Computed values

Formula	Case	Theory	Remark	Result
hydroxyl-covered (-111) face of monoclinic-phase HfO<sub>2</sub> with 2.3 singly coordinated and 2.3 bridging OH species per nm²	(cyclopentadienyl)tris(dimethylamido)hafnium adsorbed, 1.31 nm² periodic slab model	r²SCAN+rVV10	not checked against measurements	non-dissociative adsorption energy (negative if bound) -1.50 eV
clean (110) facet of W	tetrakis(dimethylamido)hafnium adsorbed on a full inhibitor layer of benzenethiol (bound by PhSH → C6H5S* + ½ H2; 2.0 per nm²), less one molecule per cell,, 1.48 nm² periodic slab model	r²SCAN+rVV10	not checked against measurements	non-dissociative adsorption energy (negative if bound) -2.33 eV
TiN (100), bare	reaction LaCp3 → C15H14La* + H* (by C-H scission, on the surface's metal atoms; LaCp3 = tris(cyclopentadienyl)lanthanum) at a full inhibitor layer of aniline (bound by aniline → C6H6N* + ½ H2; 4.5 per nm²), A = 1.78 nm², P = 10 Pa	transition-state theory on r²SCAN+rVV10	not checked against measurements; assumes that the H is carried off; its electronic state is in doubt; other bonds change too; with estimated vibrations	log10 of the net rate per site in s⁻¹ at 150 °C, ignoring competing reactions -25.3; log10 of the net rate per site in s⁻¹ at 250 °C, ignoring competing reactions -20.7; log10 of the net rate per site in s⁻¹ at 350 °C, ignoring competing reactions -17.6
OH-terminated amorphous SiO<sub>2</sub> (4.1 OH nm⁻²)	bis(1-dimethylamino-2-propoxo)nickel adsorbed on a full inhibitor layer of (dimethylamino)trimethylsilane (bound by SiMe3(NMe2) + H* → SiC3H9* + C2H7N; 2.8 per nm²), less one molecule per cell,, A = 1.45 nm², P = 10 Pa	transition-state theory on HSE06-D3(BJ)//r²SCAN+rVV10	not checked against measurements; one patch of a glass that a learned potential made; the slab has a lower form; with estimated vibrations	log10 of the equilibrium fractional coverage of the molecular (non-dissociated) precursor state at 250 °C, ignoring its reactions -6.6
amorphous Si<sub>3</sub>N<sub>4</sub> with 4.3×10¹⁴ cm⁻² NH<sub>2</sub> and 4.3×10¹⁴ cm⁻² NH	reaction Ru(acac)2(CO)2 → Ru(acac)2(CO)* + CO (Ru(acac)2(CO)2 = bis(acetylacetonato)dicarbonylruthenium), 2.33 nm² periodic slab model	rev-vdW-DF2//r²SCAN+rVV10	r2SCAN+rVV10 missed its lab check on barriers; its edge-sharing tetrahedra may be unusually reactive; one patch of a glass that a learned potential made; the saddle may be that of another motion; the slab has a lower form	reaction barrier from the adsorbed state 2.02 eV; ΔE‡ relative to the separated reactants 1.15 eV
clean (111) facet of Cu	reaction [C4H3S]* + Ru(tmm)(CO)3 → [C4H3S]Ru(tmm)(CO)2* + CO (Ru(tmm)(CO)3 = tricarbonyl(trimethylenemethane)ruthenium) at a full inhibitor layer of thiophene (bound by thiophene → C4H3S* + ½ H2; 4.7 per nm²), A = 1.48 nm², P = 10 Pa	transition-state theory on optB88-vdW//r²SCAN+rVV10	not checked against measurements; a higher saddle may lie on the way; from a constrained structure, not a true saddle; other bonds change too; the constraint may raise the top; with estimated vibrations	Arrhenius E<sub>a</sub> of the reaction from the adsorbed state at 250 °C 2.24 eV; log k (base 10, k in s⁻¹) for the surface reaction from the adsorbed state at 250 °C -9.0; log10 of the reactive sticking coefficient at 250 °C -21.7
clean (0001) facet of Ru	reaction [C5H7O2]* + Ru(dmbd)(CO)3 → [C5H7O2]Ru(dmbd)(CO)2* + CO (Ru(dmbd)(CO)3 = tricarbonyl(2,3-dimethylbutadiene)ruthenium) at a full inhibitor layer of acetylacetone (enol) (bound by Hacac → C5H7O2* + ½ H2; 2.5 per nm²), less one molecule per cell,, A = 1.57 nm², P = 10 Pa	transition-state theory on optB88-vdW//r²SCAN+rVV10	not checked against measurements; from a constrained structure, not a true saddle; the products lie above the transition state; the top may be a constrained point on the way into the layer; with estimated vibrations	log k (base 10, k in s⁻¹) for the surface reaction from the adsorbed state at 250 °C 7.0